First-principles data

* cubic aluminum antimonide AlSb (F-43m), interstitial copper at an intrinsic stacking fault on the (111) plane, defect charge of +1: r²SCAN (VASP) (remark: not checked against measurements; uncertain by about 0.005 eV from the potential step across the fault) minimum segregation energy over sites in the planar fault, for the side of the polar fault on which the defect has the lower energy, negative if bound to the fault -0.074 eV
* amorphous In-Ga-Zn oxide (In:Ga:Zn = 1:2:1), Ga atom (bonded to 4 O at 1.84 to 1.91 Å) (the lower in coupling of 2 such), defect-free, quenched sample 6: LAK on r²SCAN geometries (remark: such values missed their lab check; a learned potential made the glass) ⁷¹Ga quadrupolar coupling constant C_Q 24.4 MHz
* a single H adatom on bare NiAl(110): r²SCAN+rVV10 (remark: not checked against measurements) E_ads (vs. isolated atom, negative = bound) -2.778 eV
* bare Cu(111) slab, N atom (bonded to 2 C and Ti; N-C 1.45 to 1.46 Å, N-Ti 1.91 Å) of intact adsorbed Ti(NMe2)4, at a coverage of 0.67/nm²: r²SCAN+rVV10 perpendicular height above the outermost heavy atom of the adsorbate-free substrate 2.9 Å
* orthorhombic ruthenium silicide Ru2Si (Pnma), freestanding [010]-oriented nanowire, 0.79 nm in diameter,, Ru10Si5 per period, 15 atoms in total: DFT-r2SCAN (remark: magnetic here, unlike the bulk, perhaps spuriously) mean relative bond-length change Δd/d0 on relaxing the ideal bulk-truncated structure -2.4 %, greatest width of the nanowire between atomic centres 7.3 Å
* clean NiO(100) surface, top Ni atom (originally bonded to 5 O) carrying 2 Cl and 2 py (the surface has 2 H on its O atoms; py = pyridine), periodic surface cell, 1.38 nm² in area: r²SCAN+rVV10 Ni Bader charge 1.16 e, Q_Bader(ligands, total) -1.16 e, outward displacement Δz of the nickel atom 2.34 Å, length of the shortest bond between Ni and a surface atom 2.04 Å, number of remaining Ni–surface bonds 1
* CoSi2 (Fm-3m), O trapped at a vacancy of Si: DFT-r2SCAN (remark: not checked against measurements) log10 of the vacancy concentration per host atom required to trap 50% of the O at 100 °C -5.5, log10 of the vacancy concentration per host atom required to trap 50% of the O at 400 °C -2.9, log10 of the vacancy concentration per host atom required to trap 50% of the O at 800 °C -1.7
* pristine In0.5Ga0.5As(110), etch step *Ga + *AsH2 + HBr(g) → *Ga-Br + AsH3(g) (HBr turning AsH2 into AsH3, with its Br going to Ga; once the site has reacted with 2 HBr), simulation box with 1.46 nm² in-plane area: rev-vdW-DF2//r²SCAN+rVV10 (remark: not checked against measurements; a lower path may exist; the alloy is an ordered stand-in) forward barrier from the starting geometry of the path 0.61 eV, transition-state energy relative to the separated reactants -0.13 eV, Ea,rev (from adsorbed products) 0.06 eV
* an As vacancy near the interface of Al2O3 on In0.5Ga0.5As(110), 7.1 Å into the In0.5Ga0.5As from interface 1, the upper (110) face of In0.5Ga0.5As against Al2O3, at a site bonded to 2 Ga + 2 In: TASK (remark: one site in one model; the same calculation in HSE06 missed its lab check) (+1/-1) charge transition level above the VBM of In0.5Ga0.5As 0.42 eV
* a-Al2O3 with OH coverage of 7.2 nm⁻², Cl atom (in Cl3Ti; bonded to Ti; one of 3 alike) of the adsorbed product of the step O-H* + TiCl4 → O-TiCl3* + HCl, at a coverage of 0.90/nm²: HSE06 ΔSCF on r²SCAN+rVV10 geometries (remark: not checked against measurements; one small patch, and a learned potential made the glass; the surface is metastable, as it has a lower form; the product may have lower forms) Cl 2p3/2 XPS chemical shift referenced to the Cl atom bonded to Ti in the free TiCl4 molecule -1.85 eV
* aqueous oxidation of the Ge-H bond of Ge(GeH3)3-H (a cluster model of germanium) by peracetic acid with HF, one-step oxidation mechanism, with 3 additional explicit waters, etchant as a preformed complex at 1 M: ωB97M-V/C-PCM//B3LYP-D4 (remark: this method missed its lab check; B3LYP-D4 and ωB97M-V disagree, so the saddle may be misplaced; probably too high, as this functional overestimates saddles with a long O-O bond; ωB97M-V's barriers for Ge and SiGe are far above those from measured etch rates) Δ‡G at 25 °C (greatest increase from the reactants or any preceding local minimum) 136.6 kJ/mol, log10 of the per-bond transition state theory rate in s⁻¹ at 25 °C with 1 M preformed etchant complex -11.1
* non-crystalline In-Ga oxide of metal composition In:Ga = 1:2, In atom (bonded to 6 O at 2.07 to 2.53 Å), quenched sample no. 8, free of defects: r²SCAN with semicore states (remark: such values missed their lab check, which had only other elements; a learned potential made the glass; the sign means little, as η is near 1) ¹¹⁵In quadrupole coupling C_Q (eQV_zz/h) 332 MHz